Simulation summary

crystal & space group & system & method & remark & result \\
\hline
MnPdP & P4/nmm & (100) surface, 9.1 Å film & HSE12s & doubtful: it includes the strain energy of another functional's geometry & γ$_{surf}$ -0.21 J m⁻² \\
rhombohedral ordered Mg$_{0.25}$Cd$_{0.75}$S$_{0.5}$Se$_{0.5}$ & R3m & $\mathrm{V_{Mg}}^{0}$ center, 32-atom cell, from the pure elements & r2SCAN & - & formation energy E$_{f}$ 5.80 eV \\